DFT results

| formula | symmetry | case | functional | result |
|---|---|---|---|---|
| Rh6PdCu | C2/m | +1.5% biaxial strain in the (001) plane, other dimensions held | PET-OMat-S (machine-learned potential) | strain energy Es 9.448 meV per atom; mean in-plane normal stress in the tension-positive convention 6.968 GPa |
| YNi4Cd | F-43m | -1% biaxial strain in the (001) plane | PET-OMat-S (machine-learned potential) | strain energy Es 1.826 meV per atom; mean in-plane normal stress in the tension-positive convention -2.059 GPa |
| Hg7Se5Te2 | R3m | +0.75% biaxial strain in the (0001) plane | PET-OMAD-S+D3(BJ) (machine-learned potential) | strain energy Es 0.784 meV per atom; mean in-plane normal stress in the tension-positive convention 0.564 GPa |
| Cu2HgSnS4 | I-42m | -4.5% uniaxial strain along [100], other dimensions held | GAM | strain energy Es 11.09 meV per atom; uniaxial stress (tension positive) -3.361 GPa |
| Zr2SnSSe5 | Cm | +1.6% biaxial strain in the (001) plane, other dimensions held | BEEF-vdW | strain energy Es 3.789 meV per atom; mean in-plane normal stress in the tension-positive convention 1.307 GPa |
| NbCu2CoAl2 | Pmma | -2% uniaxial strain along [010] | PET-MAD-S 1.6 (machine-learned potential) | strain energy Es 2.247 meV per atom; uniaxial stress (tension positive) -2.844 GPa |
| Ti3MoAl2 | P-3m1 | +0.75% uniaxial strain along [0001] | MS-B86bl | strain energy Es 0.457 meV per atom; uniaxial stress (tension positive) 1.493 GPa |
| CS2 | Pa-3 | -0.8% biaxial strain in the (001) plane | r2SCAN+D3(BJ) | strain energy Es 0.174 meV per atom; mean in-plane normal stress in the tension-positive convention -0.069 GPa |